We ran r2SCAN+rVV10 on the reaction O-H* + InCl3 → O-InCl2* + HCl (first ligand exchange) on α-cristobalite SiO₂(101) with a single-silanol density of 4.9 nm⁻² (1.63 nm² cell) (remark: so low a frequency is only rough) and found that its lower bound on the imaginary barrier frequency ω‡ is 58 cm^-1.